LAK on r2SCAN geometries gives an H atom (of a hydroxyl; nearest O at 0.986 and 1.92 Å; its O has Zn at 2.12 Å (which has 4 O), In at 2.29 Å (5 O), In at 2.60 Å (6 O)) at interstitial H (charge +1; as a hydroxyl; nearest metals Zn at 2.6 Å, Zn at 2.6 Å, In at 2.8 Å, In at 2.9 Å and Ga at 3.2 Å) in underdense amorphous InGaZnO4 of density 5.24 g/cm³ (remark: such values missed their lab check, which had only other elements; a learned potential made the glass) a ²H quadrupole coupling constant C_Q of 0.236 MHz and a η (EFG) of 0.02.